Calculated properties

## MgCd2Sc6In3 [C2/m]
r2SCAN results
remark: doubtful: the cell and its end members may not have kept one structure
energy of mixing from MgSc2In and CdSc2In in the P4/mmm structure: 0.509 meV/atom